Computed values

When Sr₄CdS₅ (#139) is calculated with r2SCAN meta-GGA, the volume is 26.2 Å³ per atom. When ordered Hg₀.₂₅Zn₀.₇₅Te (#156) is calculated with PBEsol+U, the volume is 29.1 Å³ per atom. When IrPtNi₂Si₂ (#99) is calculated with vdW-DF3-opt2, the volume is 12.5 Å³ per atom. When SrSnNb₂O₈ (#12) is calculated with SevenNet-0 (machine-learned potential), the volume is 17.3 Å³ per atom. When MgHg₃Se₃Te (#25) is calculated with PET-OMAD-S (machine-learned potential), the volume is 29.5 Å³ per atom. When NaOsF6 (R-3) is calculated with AM05, the volume is 14.5 Å³ per atom. We ran r2SCAN+rVV10 on Cs₂SrMnBr₆ (#225) and found that its volume is 35.4 Å³ per atom. When NbV₂Au₃ (#123) is calculated with r2SCAN meta-GGA, the volume is 15.9 Å³ per atom.